Q: What does DFT-r2SCAN give for a (012)-oriented surface of GaLaTe₂ (space group P2₁/m)?
A: The E_surf is 0.4 J/m².

Task: estimate the r2SCAN+rVV10 result for a (021)-oriented surface of AlAc₃Se₆ (space group Cmc2₁).
Answer: E_surf 0.6 J/m²